DFT results

[r²SCAN shifted to the HSE06 gap] BaV12S16 [Cm]: calculated onset above band gap = 0.03 eV, onset of direct absorption at 10 per μm = 1.59 eV, direct absorption at 589 nm = 24 per μm, efficiency of an ideal solar cell 0.5 μm thick by direct absorption = 32.6 %
[r²SCAN shifted to the HSE06 gap] ZrH2S [R3m]: calculated onset above band gap = 0.19 eV, onset of direct absorption at 10 per μm = 1.02 eV, direct absorption at 589 nm = 24 per μm, efficiency of an ideal solar cell 0.5 μm thick by direct absorption = 22.6 %
[r²SCAN+rVV10 shifted to the HSE06 gap] RaPb2O2Te [P21/m]: calculated onset above band gap = 0.27 eV, onset of direct absorption at 10 per μm = 2.69 eV, direct absorption at 589 nm = 0.00 per μm, efficiency of an ideal solar cell 0.5 μm thick by direct absorption = 12.4 %
[r²SCAN shifted to the HSE06 gap with spin–orbit coupling] Ba3Pa2As2O5 [I4/mmm]: calculated onset above band gap = 0.62 eV, onset of direct absorption at 10 per μm = 2.46 eV, direct absorption at 589 nm = 4.8 per μm, efficiency of an ideal solar cell 0.5 μm thick by direct absorption = 20.1 %
[r²SCAN+rVV10 shifted to the HSE06 gap] Tl2La2PaS6 [C2/m]: calculated onset above band gap = 0.03 eV, onset of direct absorption at 10 per μm = 2.23 eV, direct absorption at 589 nm = 0.00 per μm, efficiency of an ideal solar cell 0.5 μm thick by direct absorption = 17.3 %
[r²SCAN+rVV10 shifted to the HSE06 gap] NaSbSe2 [C2/c]: calculated onset above band gap = 0.32 eV, onset of direct absorption at 10 per μm = 1.79 eV, direct absorption at 589 nm = 13 per μm, efficiency of an ideal solar cell 0.5 μm thick by direct absorption = 22.3 %
[r²SCAN shifted to the HSE06 gap] Ag2P2O7 [C2/c]: calculated onset above band gap = 0.03 eV, onset of direct absorption at 10 per μm = 2.13 eV, efficiency of an ideal solar cell 0.5 μm thick by direct absorption = 19.6 %
[r²SCAN shifted to the HSE06 gap] BaAg2SiO4 [I222]: calculated onset above band gap = 1.48 eV, onset of direct absorption at 10 per μm = 4.86 eV, direct absorption at 589 nm = 0.00 per μm, efficiency of an ideal solar cell 0.5 μm thick by direct absorption = 0.9 %
[r²SCAN shifted to the HSE06 gap] ScInS2 [R-3m]: calculated onset above band gap = 1.53 eV, onset of direct absorption at 10 per μm = 2.65 eV, direct absorption at 589 nm = 0.00 per μm, efficiency of an ideal solar cell 0.5 μm thick by direct absorption = 3.8 %
[r²SCAN shifted to the HSE06 gap] Na3AlP2 [Ibam]: calculated onset above band gap = 0.25 eV, onset of direct absorption at 10 per μm = 2.83 eV, direct absorption at 589 nm = 0.00 per μm, efficiency of an ideal solar cell 0.5 μm thick by direct absorption = 12.7 %
[r²SCAN shifted to the HSE06 gap] BaNi2S4 [P2_1/m]: calculated onset above band gap = 0.19 eV, onset of direct absorption at 10 per μm = 2.32 eV, direct absorption at 589 nm = 0.00 per μm, efficiency of an ideal solar cell 0.5 μm thick by direct absorption = 17.3 %
[r²SCAN shifted to the HSE06 gap with spin–orbit coupling] Rb3Bi5Cu2S10 [Pnnm]: calculated onset above band gap = 0.04 eV, onset of direct absorption at 10 per μm = 2.18 eV, direct absorption at 589 nm = 5.1 per μm, efficiency of an ideal solar cell 0.5 μm thick by direct absorption = 30.4 %